First-principles data

Formula	Symmetry	Case	Functional	Remark	Result	observed
Pb2ZrGeO6	I4mm	Amm2 order with 100% unlike pairs	PBE+D3(BJ)	doubtful	hole eff. mass (directional harmonic avg.) 0.503 m₀	-
trigonal YGa2Al3N6 (yttrium gallium aluminum nitride)	P3m1	-	GGA-PBE	-	hole eff. mass (directional harmonic avg.) 1.038 m₀	-
HfTiGe2O8	Pm	+2.4% uniaxial strain along [010]	PW91	doubtful	hole eff. mass (directional harmonic avg.) 3.619 m₀	-
orthorhombic SnSi5 (tin silicide)	Cmc2_1	-	GGA-PBE	doubtful: the gap is so narrow that the bands may be inverted	hole eff. mass (directional harmonic avg.) 0.287 m₀	-
pre-perovskite O3PbTi	I4/m	-1% uniaxial strain along [001]	GGA-PBE	-	hole eff. mass (directional harmonic avg.) 1.238 m₀; strain energy per atom 0.644 meV atom⁻¹; σ_uniaxial (tensile > 0) -1.365 GPa	-
cubic AsGa	-	-	GGA-PBE	-	hole eff. mass (directional harmonic avg.) 0.075 m₀	hole mass 0.45 m_e (valence band mass)
rhombohedral PbHg3S4 (lead mercury sulfide)	R3m	-	GGA-PBEsol	doubtful: the gap is so narrow that the bands may be inverted	hole eff. mass (directional harmonic avg.) 0.263 m₀	-
Li2PNbS6	R3	-1% uniaxial strain along [1-100]	optB88-vdW	doubtful	hole eff. mass (directional harmonic avg.) 0.997 m₀	-
rhombohedral SiSn	R3m	-1% biaxial strain in the (0001) plane	GGA-PBE	-	hole eff. mass (directional harmonic avg.) 0.083 m₀; strain energy per atom 2.400 meV atom⁻¹; mean in-plane stress (negative in compression) -1.374 GPa	-
BN	-	2D form	GGA-PBE	-	hole eff. mass (directional harmonic avg.) 0.645 m₀	-
tetragonal SrCaSn2O6 (strontium calcium tin oxide)	P4/mmm	-	LDA+U	doubtful	hole eff. mass (directional harmonic avg.) 0.969 m₀	-
NaYF4	R-3m	-	GGA-PBE	doubtful	hole eff. mass (directional harmonic avg.) 2.185 m₀	-